CsCuMgTe2 (Cmme) was studied in HSE06, where its calculated band gap equals 2.71 eV.

ZrMnAl (Imma) was studied in r²SCAN, where its calculated band gap equals 0.00 eV.

Within HSE06, ZnTeO4 (P2/c) is found to have a calculated band gap of 2.71 eV.

Within r²SCAN, Li2Be2O3 (Cmc21) is found to have a calculated band gap of 7.06 eV.